Computed values

* non-crystalline In–Ga–Zn oxide with [In]:[Ga]:[Zn] = 3:2:1, Zn atom (bonded to 5 O at 1.99 to 2.15 Å), defect-free, quenched sample 1: LAK on r2SCAN geometries (remark: such values missed their lab check; a learned potential made the glass) nuclear quadrupole coupling constant C_Q of ⁶⁷Zn 18.2 MHz
* amorphous InGaZnO4, Zn atom (bonded to 4 O; 3.46 Å from the defect) at an O vacancy (charge +2; the missing O was bonded to 2 In and 2 Zn; nearest metals Zn at 2.2 Å, In at 2.4 Å, In at 2.4 Å, Ga at 3.0 Å and Zn at 3.5 Å): r2SCAN (remark: such values missed their lab check; a learned potential made the glass; includes a lasting rearrangement of the glass) nuclear quadrupole coupling constant C_Q of ⁶⁷Zn 33.0 MHz, EFG asymmetry parameter η 0.49
* non-crystalline In–Ga–Zn oxide with [In]:[Ga]:[Zn] = 3:1:2, Zn atom (bonded to 5 O at 1.99 to 2.17 Å), defect-free, quenched sample 2: r2SCAN with semicore states (remark: such values missed their lab check; a learned potential made the glass) nuclear quadrupole coupling constant C_Q of ⁶⁷Zn 7.1 MHz
* non-crystalline In–Ga–Zn oxide with [In]:[Ga]:[Zn] = 1:4:1, Zn atom (bonded to 4 O; 2.50 Å from the defect) at an O vacancy holding one H (charge -1; as H on metal; the missing O was bonded to 1 In and 2 Ga; nearest metals Ga at 1.4 Å, In at 1.9 Å, Ga at 2.1 Å, In at 3.4 Å and Ga at 3.5 Å): r2SCAN (remark: such values missed their lab check; a learned potential made the glass; metals trap two of the electrons, and in HSE06 such forms are almost never as stable as charge +1) nuclear quadrupole coupling constant C_Q of ⁶⁷Zn -26.6 MHz, EFG asymmetry parameter η 0.88
* amorphous In-Ga-Zn oxide (In:Ga:Zn = 5:1:6), Zn atom (bonded to 5 O; to 4 O without the defect; 3.63 Å from the defect) at an O vacancy (charge 0; the missing O was bonded to 1 In and 3 Zn; nearest metals In at 1.5 Å, Zn at 1.5 Å, Zn at 2.4 Å, Zn at 2.9 Å and In at 3.5 Å): LAK on r2SCAN geometries (remark: such values missed their lab check; a learned potential made the glass; it may ionize in a larger cell) nuclear quadrupole coupling constant C_Q of ⁶⁷Zn 15.8 MHz
* amorphous In-Ga-Zn oxide (In:Ga:Zn = 1:1:2), Zn atom (bonded to 4 O at 1.87 to 2.08 Å), defect-free, quenched sample 4: r2SCAN with semicore states (remark: such values missed their lab check; a learned potential made the glass) nuclear quadrupole coupling constant C_Q of ⁶⁷Zn -27.8 MHz
* non-crystalline In–Ga–Zn oxide with [In]:[Ga]:[Zn] = 1:3:6, Zn atom (bonded to 4 O; 2.40 Å from the defect) at interstitial H (charge -1; as a hydroxyl; nearest metals Zn at 2.4 Å, Zn at 2.4 Å, In at 2.6 Å, Zn at 2.7 Å and Zn at 2.7 Å): HSE06 on r2SCAN geometries (remark: such values missed their lab check; a learned potential made the glass; metals trap two of the electrons, and in HSE06 such forms are almost never as stable as charge +1) nuclear quadrupole coupling constant C_Q of ⁶⁷Zn 25.4 MHz
* non-crystalline In–Ga–Zn oxide with [In]:[Ga]:[Zn] = 4:1:1, Zn atom (bonded to 5 O at 2.02 to 2.22 Å) (the lower in coupling of 2 such), defect-free, quenched sample 4: LAK on r2SCAN geometries (remark: such values missed their lab check; a learned potential made the glass) nuclear quadrupole coupling constant C_Q of ⁶⁷Zn -7.8 MHz